Calculated properties

When Ti3S5Te (P31m) is calculated with vdW-DF-cx, the volume is 20.4 Å³/atom.